* CH3 adsorption complex on clean W(110), intact molecule, surface coverage 0.88 nm^-2: vdW-DF2 shortest C_ads–W_surf bond distance 2.35 angstrom